Simulation summary

At the a mean-field microkinetic model on optB88-vdW//rev-vdW-DF2 (worse than guessing on published processes) level, the thermal ALD recipe for CoSi on CoSi(100) (Co/Si termination, pulse 1: CpCo(CO)2, pulse 2: SiH2I2) (doses: 10 Pa for 2 s then 100 Pa for 10 s, with 5 s purges) (remark: this model missed its lab check; growth from the precursor alone may be false; the model has no sink for the precursor's carbon, so any that stays limits growth; some by-products' volatility is assumed; self-limited growth, off the film's composition, with solid C favoured) shows a net Co atom uptake per ALD cycle at 400 °C of 1.7 atoms/nm² and a net Si atom uptake per ALD cycle at 400 °C of 3.3 atoms/nm². At the a mean-field microkinetic model on rev-vdW-DF2 (worse than guessing on published processes) level, thermal ALD of CoSi2 on Si-terminated CoSi2(111) using Co(CO)3(NO) and then Si3H8 (doses: 10 Pa for 2 s then 100 Pa for 10 s, with 5 s purges) (remark: this model missed its lab check; the model has no sink for the precursor's carbon, so any that stays limits growth; saturation is unsure, as dense layers rebuild the surface; no growth of CoSi2, with solid Si3N4 favoured; that may be false, as this functional puts deposition too far uphill) shows a net Co atom uptake per ALD cycle at 200 °C of 0.00 atoms/nm² and a net Si atom uptake per ALD cycle at 200 °C of 0.00 atoms/nm².